With DFT (PBE), we obtain for a (11-20)-oriented rhombohedral LiNiOS surface in #160 (t_film = 9.1 Å) a surface energy per unit area of 0.78 J m⁻².
With DFT-LDA, we obtain for a (100)-oriented orthorhombic CoRh surface in #59 (t_film = 6.5 Å) a surface energy per unit area of 3.05 J m⁻².
Calculations on the (110) surface of CoNiSi4 in I41/amd (5.7 Å film) with SevenNet-l3i5 (machine-learned potential) yield a surface energy per unit area of 1.42 J m⁻².
Calculations on a (001)-oriented NTi surface (t_film = 6.3 Å) with vdW-DF-C09 (remark: doubtful: it includes the strain energy of another functional's geometry) yield a surface energy per unit area of 1.84 J m⁻².
Calculations on a (010)-oriented monoclinic As4HfMo surface in #8 (t_film = 10.1 Å) with r2SCAN meta-GGA (remark: doubtful: it includes the strain energy of another functional's geometry) yield a surface energy per unit area of 1.54 J m⁻².
Calculations on a (110)-oriented CsCl-type TiZn surface (t_film = 4.4 Å) with DFT-LDA (remark: doubtful: it includes the strain energy of another functional's geometry) yield a surface energy per unit area of 2.08 J m⁻².
Calculations on the (111) surface of Ca3Sr in Pm-3m (12.9 Å film) with SevenNet-0 (machine-learned potential) yield a surface energy per unit area of 0.20 J m⁻².
In the lab, Ti (phase not stated) shows a mean surface energy of 1.69 J/m² (at the melting point). Calculations on the (110) surface of Ti in Fm-3m (5.7 Å film) with MEAM (force field) yield a surface energy per unit area of 2.25 J m⁻².
Calculations on a (10-10)-oriented GaN surface (t_film = 11.2 Å) with DFT (PBE) yield a surface energy per unit area of 1.56 J m⁻².
With DFT (PBE), we obtain for a (110)-oriented cubic Ag2AlMg surface in #225 (t_film = 9.2 Å) a surface energy per unit area of 0.80 J m⁻².
With MACE-MPA-0 (machine-learned potential), we obtain for a (100)-oriented monoclinic CoNiSi2 surface in #4 (t_film = 4.5 Å) a surface energy per unit area of 1.38 J m⁻².
With SevenNet-l3i5 (machine-learned potential), we obtain for a (001)-oriented FeSi-type AlPd surface (t_film = 7.4 Å) a surface energy per unit area of 1.29 J m⁻².
With SevenNet-l3i5 (machine-learned potential), we obtain for a (110)-oriented tetragonal Al2CuRu surface in #123 (t_film = 4.3 Å) a surface energy per unit area of 1.57 J m⁻².
Calculations on the (100) surface of FeCoB2 in Pmn21 (4.5 Å film) with WC (remark: doubtful: it includes the strain energy of another functional's geometry) yield a surface energy per unit area of 3.48 J m⁻².
Calculations on a (100)-oriented tetragonal AsFeNa surface in #129 (t_film = 9.7 Å) with DFT-LDA (remark: doubtful) yield a surface energy per unit area of 1.34 J m⁻².
Calculations on a (001)-oriented orthorhombic LaMg2Ni surface in #63 (t_film = 12.4 Å) with MACE-MPA-0 (machine-learned potential) yield a surface energy per unit area of 1.00 J m⁻².
With PET-OMat-S (machine-learned potential), we obtain for a (11-20)-oriented rhombohedral AsBBiIn surface in #160 (t_film = 8.3 Å) a surface energy per unit area of 0.37 J m⁻².
With PET-OMat-S (machine-learned potential), we obtain for the (010) surface of HfTiNbN3 in Imm2 (8.7 Å film) a surface energy per unit area of 1.14 J m⁻².
With PW91, we obtain for the (11-20) surface of Ge4Si3C in P3m1 (7.6 Å film) (remark: doubtful: it includes the strain energy of another functional's geometry) a surface energy per unit area of 0.76 J m⁻².
With WC, we obtain for a (11-20)-oriented trigonal ordered Sc0.5Al0.5N surface in #156 (t_film = 5.0 Å) (remark: doubtful: it includes the strain energy of another functional's geometry) a surface energy per unit area of 1.83 J m⁻².
With DFT (PBE), we obtain for a (100)-oriented orthorhombic BiNaS2 surface in #43 (t_film = 8.1 Å) a surface energy per unit area of 0.28 J m⁻².
With RPBE, we obtain for a (110)-oriented tetragonal CoCu3 surface in #123 (t_film = 7.0 Å) (remark: doubtful: it includes the strain energy of another functional's geometry) a surface energy per unit area of 1.36 J m⁻².
With DFT (PBE), we obtain for a (110)-oriented cubic AgMgTiTl surface in #216 (t_film = 7.2 Å) a surface energy per unit area of 0.81 J m⁻².
Calculations on a (101)-oriented tetragonal Li4O4W surface in #87 (t_film = 11.7 Å) with DFT (PBE) yield a surface energy per unit area of 0.22 J m⁻².
With PET-MAD-S 1.6 (machine-learned potential), we obtain for the (100) surface of GaAlS3 in C2/m (22.7 Å film) a surface energy per unit area of 0.23 J m⁻².
With DFT (PBEsol), we obtain for the (11-20) surface of WN2 in P63/mmc (8.7 Å film) a surface energy per unit area of 3.68 J m⁻².
With PET-OMat-S (machine-learned potential), we obtain for the (110) surface of α-WB in I41/amd (6.6 Å film) a surface energy per unit area of 2.30 J m⁻².
Calculations on the (11-20) surface of CdHgS2 in R3m (6.2 Å film) with DFT (PBE) (remark: doubtful: it includes the strain energy of another functional's geometry) yield a surface energy per unit area of 0.29 J m⁻².
With DFT (PBE), we obtain for a (100)-oriented orthorhombic CdPt2Sr2 surface in #71 (t_film = 4.5 Å) (remark: doubtful: it includes the strain energy of another functional's geometry) a surface energy per unit area of 0.63 J m⁻².
With AM05, we obtain for a (11-20)-oriented rhombohedral CaMg surface in #166 (t_film = 3.7 Å) a surface energy per unit area of 0.74 J m⁻².
Calculations on a (11-20)-oriented trigonal Al2CS surface in #156 (t_film = 6.9 Å) with PET-MAD-S 1.6+D3(BJ) (machine-learned potential) yield a surface energy per unit area of 1.41 J m⁻².
Calculations on a (11-20)-oriented trigonal ordered Hg0.25Mg0.75S0.5Se0.5 surface in #156 (t_film = 6.2 Å) with DFT-LDA (remark: doubtful: it includes the strain energy of another functional's geometry) yield a surface energy per unit area of 0.62 J m⁻².